rVV10 run on I1 Sc1 Te1 [Pmmn], two-dimensional crystal, 2 layers finished: cleavage energy E_cl = 0.33 J m-2